Simulation summary

Task: estimate the r²SCAN+rVV10 result for the (010) surface of LiGdHg10Se4S8 [P1].
Answer: surface energy 0.3 J/m2

Q: What does G₀W₀@r²SCAN give for scheelite-type strontium molybdate(VI) [I4₁/a]?
A: The calculated band gap by G0W0 is 6.20 eV.

Q: What does DFT (r2SCAN) give for CsO₃Pa [Fd-3m]?
A: The shear modulus is 48 GPa and the Young's modulus is 124 GPa.

Q: What does derived from HSE06, and from the study of self-trapping (r²SCAN+rVV10, with the carrier's self-interaction removed), with any spin-orbit correction give for GeLaNO₂ [C2/c]?
A: The calculated band gap, with any spin-orbit shift, less the depth of the self-trapped hole's level is 3.37 eV.

Q: What does DFT (r2SCAN) give for the (10-1) surface plane of As₄BeSi₃Ta₄ [Pm]?
A: The adsorption energy of F by r2SCAN is -2.41 eV.

Task: estimate the hybrid DFT (HSE06) result for InAlO3 [P63mc].
Answer: calculated band gap 4.0 eV

Q: What does DFT-PBEsol give for HfGe3O8 [P-3m1]?
A: The volume is 11 Å³/atom.

Q: What does DFT (r2SCAN) give for the (30-31) surface plane of RhSn [P6/mmm]?
A: The work function is 4.5 eV.

Q: What does DFT (r2SCAN) give for CaN₂Th [I4₁/amd]?
A: The volume is 17 Å³/atom.

Task: estimate the DFT (r2SCAN) result for CsCl-type ruthenium monosilicide.
Answer: density 8.67 g/cm³, cohesive energy 6.13 eV/atom and states at Fermi level 0.12 per eV per atom
Experimentally, it has a density of 8.5 g/cm³ (β, B2).

Q: What does DFT (r2SCAN) give for the (11-1) surface plane of La₄Ni₇Ru₅Sr₂ [C2/m] (treated as non-magnetic)?
A: The work function is 2.3 eV.

Task: estimate the DFT (r2SCAN) result for WSi2O7 [Pmma].
Answer: calculated band gap 3.4 eV

Q: What does DFT (r2SCAN) give for Ni₁₂ScTi₃ [Im-3m]?
A: The spin polarisation of the current, negative for the minority spin is 0.00 %, the lowest plasma frequency of any direction is 2.89 eV, the highest plasma frequency of any direction is 2.89 eV, the resistivity times mean free path is 28.8 10⁻¹⁶ Ω m², the resistivity times mean free path, along the best axis is 28.8 10⁻¹⁶ Ω m² and the resistivity times mean free path, along the worst axis is 28.8 10⁻¹⁶ Ω m².

Q: What does hybrid DFT (HSE06) give for LuAg4Sc3S8 [Pm]?
A: The calculated least direct gap is 2.65 eV and the calculated band gap with spin-orbit coupling is 2.47 eV.

Q: What does hybrid DFT (HSE06) give for CsNbTeO6 [Imma]?
A: The calculated least direct gap is 4.46 eV, the density is 5.45 g/cm³ and the energy above competing phases is -82 meV/atom.

Task: estimate the DFT (r2SCAN) result for the (0001) surface plane of AlGa₂Ni₃ [P-6m2].
Answer: adsorption energy of H by r2SCAN -0.81 eV

Q: What does hybrid DFT (HSE06) give for CsMg4Ga5Te12 [P1]?
A: The calculated band gap is 2.2 eV.

Q: What does hybrid DFT (HSE06) give for NNbOSr [P6₃mc]?
A: The calculated band gap is 0.7 eV.

Q: What does DFT (r2SCAN) give for the (001) surface plane of B₄CdNi₆Zn [Cm]?
A: The adsorption energy of H by r2SCAN is -0.36 eV, the adsorption energy of CH3 by r2SCAN is 0.45 eV and the adsorption energy of H less that of CH3 by r2SCAN is -0.81 eV.

Q: What does hybrid DFT (HSE06) give for DyIn3O6 [I212121] (remark: 4f levels left out)?
A: The calculated band gap is 3.1 eV.

Q: What does r²SCAN+U give for CuLa₈Ni₃O₁₆ [C2/m] (remark: the magnetic order is undecided)?
A: The net magnetic moment is 0.0 μB/atom.

Q: What does r²SCAN+U give for O₈SnTi₃ [Cmmm]?
A: The formation energy is -2.9 eV/atom.

Q: What does DFT (r2SCAN) give for NiO₁₈V₁₁ [P1]?
A: The shear modulus is 74 GPa and the Young's modulus is 199 GPa.

Q: What does DFT (r2SCAN) give for Se₁₅Ta₁₄Te₁₁ [R3]?
A: The volume is 24 Å³/atom.

Q: What does DFT (r2SCAN) give for La₂N₆ReW [R-3]?
A: The net magnetic moment is 0.0 μB/atom.

Task: estimate the hybrid DFT (HSE06) result for Al₄F₁₅Rh [R-3c].
Answer: calculated band gap 4.7 eV

Q: What does DFT (r2SCAN) give for the (102) surface plane of PTc [Pnma]?
A: The work function is 5.1 eV.

Q: What does DFT (r2SCAN) give for MgAl2SiP4 [I-42m]?
A: The net magnetic moment is 0.0 μB/atom.

Q: What does r²SCANh give for Zn16ReP7N24 [P1] (remark: the magnetic order is undecided)?
A: The largest atomic moment is 0.82 μB and the magnetisation is 0.05 T.

Q: What does hybrid DFT (HSE06) give for BaBe₂O₃Sr₂Te₂ [R32]?
A: The volume is 24 Å³/atom.

Q: What does DFT (r2SCAN) give for Co3FeN4 [P-43m]?
A: The formation energy is 0.1 eV/atom.

Task: estimate the DFT (r2SCAN) result for Cu₂RaS₄Th [P2₁].
Answer: net magnetic moment 0.0 μB/atom